{"formula": "one H2 molecule on free-standing graphene with a divacancy whose 4 rim atoms each carry one H", "xc": "transition-state theory on HSE06-D3(BJ) on r2SCAN+rVV10 geometries", "remark": "not checked against measurements; rough, by a factor of ten or more; no tunnelling", "log10 of the rate of crossing the barrier through the sheet in s⁻¹ (per opening, from the gas at 1 bar, 25 °C)": -39.3, "log10 of the rate of crossing the barrier through the sheet in s⁻¹ (per opening, from the gas at 1 bar, 400 °C)": -13.5}